Simulation summary

Task: estimate the VASP (PBEsol, Makov-Payne) result for threefold vacancy beside Ti and Mg in HfO2 at Δμ(O) = −4 eV.
Answer: first-electron trap depth 0.922 eV, lattice relaxation energy for the first electron 0.872 eV, optical depth of the first trapped electron 1.79 eV, effective correlation energy U_eff 0.538 eV and BE 2.29 eV